Computed values

When a recoil event initiated on the oxygen sublattice of IGZO (InGaZnO4) (layered, Ga/Zn-ordered structure, axes b < a < c, bonded to 3 In and 1 Zn, 182-atom cell at 0 K, kicked along [-0.74 1 -0.52], 51° from pointing at a bonded neighbour, on a line that passes 0.7 Å from the Ga atom 3.8 Å ahead, one trajectory after a recoil of 17.2 eV) is calculated with RPBE on r²SCAN geometries (remark: not checked against measurements; may be off, as a trajectory didn't conserve energy well; may depend on the k-points and the cell's size), the highest potential energy of any trajectory frame, referenced to the ideal crystal is 11.77 eV.
We ran r2SCAN meta-GGA on a recoil event initiated on the gallium sublattice of gallium antimonide (GaSb) (space group #216) (bonded to 4 Sb, 144-atom cell at 0 K, kicked along [-1 0.15 0.55], 46° from pointing at a bonded neighbour, on a line that passes 1.2 Å from the Sb atom 4.9 Å ahead, one trajectory after a recoil of 24.8 eV) (remark: not checked against measurements) and found that its highest potential energy of any trajectory frame, referenced to the ideal crystal is 19.21 eV.
We ran r2SCAN meta-GGA on a recoil event initiated on the aluminum sublattice of aluminum arsenide (AlAs) (space group #216) (bonded to 4 As, 144-atom cell at 0 K, kicked along [1 1 0.17], 28° from pointing at a bonded neighbour, on a line that passes 0.5 Å from the Al atom 4.0 Å ahead, one trajectory after a recoil of 17.2 eV) (remark: not checked against measurements) and found that its highest potential energy of any trajectory frame, referenced to the ideal crystal is 13.60 eV.